formula; system; functional; remark; result
(0001)-oriented beta-Si3N4 with surface concentrations of 6.0 NH2/nm2 and 6.0 NH/nm2; "reaction N-Ti(NMe2)3* + NH3 + NH3 → N-Ti(NH2)(NMe2)2* + HNMe2 + NH3 (co-reactant's ligand exchange; following N-H* + Ti(NMe2)4 → N-Ti(NMe2)3* + HNMe2; the grafted Ti is bonded to one NH of the surface), in-plane supercell area of 1.50 nm²"; r2SCAN+rVV10; -; new Ti-N bond length in the product 1.92 Å
hydroxylated α-cristobalite SiO2(101) (4.9 OH/nm², single silanols); etch step (*O)3Si(NH2) + HCl(g) → (*O)3SiCl + NH3(g) (HCl replacing NH2), simulation cell of 1.63 nm²; RPBE//r2SCAN+rVV10; "r2SCAN+rVV10 missed its lab check on barriers; a higher saddle may lie on the way; the saddle covers only a later part of the step"; activation barrier relative to the adsorbed reactants 0.89 eV
sapphire (aluminum oxide); point defect Ta_i, net magnetization 1 μB (q = 0), 2 μB (q = -1), metastable geometry for q = 0; HSE06; "one charge is never the lowest (negative U); the spin is unsure"; "configuration coordinate displacement ΔQ for the 0/-1 transition 5.90 amu^½ Å; ΔR_max between charge states 0 and -1 0.82 Å"
m-hafnia; S_O-Va_O associate, ground-state configuration in each charge state; DD-r2SCAN; not checked against measurements; "lowest principal elastic dipole moment at charge 0 (positive sign: defect expands the lattice) -5.1 eV; middle principal value of the elastic dipole tensor P_ij at q = 0 (positive = expands the crystal) 4.2 eV; highest principal component of the elastic dipole tensor, P_max (charge state 0, positive for expansion of the host) 21.3 eV"
amorphous indium-zinc oxide (1:2 In:Zn); Zn atom (bonded to 4 O at 1.89 to 2.12 Å), quenched structure 5, no defects; LAK on r2SCAN geometries; "such values missed their lab check; a learned potential made the glass"; ⁶⁷Zn NMR quadrupolar coupling parameter C_Q -14.5 MHz
O vacancy close to the Ge(001)/GeO2 interface; 0.6 Å into the amorphous GeO2 from interface 1, total charge 0, reaction: among the atoms of Ge-Ge + HCl, a step that breaks Ge-Ge and O-H and forms Ge-Cl, Ge-O, Ge-H and Ge-O; r2SCAN+rVV10; "one path at one site in one model; may include a change elsewhere in the stack; not checked against measurements"; E_FS − E_IS -1.67 eV
lone Ge adatom on the Ru(0001)-(1×1)-H surface with H at the fcc sites; -; r2SCAN+rVV10; -; "shortest adatom–Ru bond length at the global-minimum site 2.50 Å; adatom z coordinate at its ground-state site, with the clean surface's topmost atom at z = 0 1.01 Å; QTAIM (Bader) charge at the minimum-energy site 0.35 e; adatom spin moment magnitude (Hirshfeld) at the preferred adsorption site 0.00 μB"
Si(111), with one Cl on each top Si atom; "surface Si atom (bonded to 3 Si, and to O of the adsorbate; 2.8 Å below the adsorbate-free surface's top heavy atom) beside reacted H2O2 (split into H2O (with no bond to the surface) and O (on Si)), coverage 0.87 per nm²"; r2SCAN ΔSCF on r2SCAN+rVV10 geometries; other products may be lower; "Si 2p3/2 binding energy (referenced to the vacuum level of the adsorbate-free surface, calibrated to one measured line) 105.53 eV; XPS chemical shift of Si 2p3/2 from the substrate component 0.46 eV; Si 2p3/2 XPS shift due to initial-state effects, measured from the substrate's own peak 0.08 eV; core-hole screening contribution to the Si 2p3/2 BE shift relative to the substrate signal 0.38 eV"
hydroxylated w-ZnO(0001) with a bridging OH coverage of 5.6 nm⁻²; "Cl atom (bonded to 2 Zn of the surface; accepting an H bond from O) of reacted HCl (split into Cl (on Zn) and H (on O)), areal coverage of 0.92 per square nanometer"; r2SCAN on r2SCAN+rVV10 geometries; "the slab has an unscreened polarization field; other products may be lower"; "Bader charge on Cl in the ground state -0.71 e; QTAIM charge of Cl in the presence of the core hole, including the hole's charge 0.01 e; core-hole-induced increase in the adsorbate's Bader electron count (overestimates CT) 0.28"
bare Mo(110); gain peak (mostly the C-H stretch of CH bonded to two C and N) in the infrared difference spectrum (after less before, reacting groups only, field normal to the surface, 20 cm-1 line width) of the step SiH3(NiPr2) → SiH3* + NiPr2*, 1.1 nm² cell; r2SCAN+rVV10; "such values missed their lab check in r2SCAN+rVV10; the product may have lower forms"; harmonic frequency ω 2679 cm^-1
CCCHCHCC* → CCHCHCC* + C* on Ir(100); -; optB88-vdW//rev-vdW-DF2; the same calculation in rev-vdW-DF2 missed its lab check; E_TS − E_IS, with the adsorbed reactant as initial state 1.33 eV
amorphous InGaZnO4 with 6.9 OH per nm²; "band of the Si-O stretch of O bonded to Ga and Si (mixed with the Si-O stretch of OH bonded to Si; one mode per cell) at the reacting site after the step O-Si(SiCl3)Cl2* + H2O → O-Si(SiCl3)Cl(OH)* + HCl (earlier: Si2Cl6 binds at O-H and loses Cl as HCl; SiCl3 = trichlorosilyl), 1.2 nm² cell"; PBEsol; "such values missed their lab check in r2SCAN+rVV10; one small patch, and a learned potential made the glass; another conformer than in r2SCAN+rVV10; the product may have lower forms"; harmonic frequency ω 1024 cm^-1
bare Al(111); "N atom (bonded to 2 C, and to Al of the surface; one of 2 alike) of intact adsorbed Sn(NMe2)4, coverage 0.91 per nm²"; r2SCAN+rVV10; "partly dissociated, with a bond stretched by over 18%; at best metastable, as a reacted form is lower"; "nitrogen–carbon bond length 1.47 Å; bond length between adsorbate N and surface Al 1.94 Å; height z (z = 0 at the top heavy atom of the adsorbate-free surface) 2.5 Å"
m-zirconium dioxide; Nb_Zr-F_i associate, charge -2, spin 1, about C1 symmetry, nucleus: O with 2 Zr at 2.04 to 2.10 Å, 1 Nb at 2.18 Å and 1 F at 2.30 Å, 2.18 Å from the atom with the most spin; HSE06; -; "smallest-magnitude principal value of the ¹⁷O hyperfine tensor 0.47 MHz; principal component of A(¹⁷O) with the second-largest magnitude -1.81 MHz; ¹⁷O principal hyperfine coupling constant (largest in magnitude) 3.47 MHz; core correction A_1c to the ¹⁷O Fermi-contact hyperfine coupling 0.72 MHz"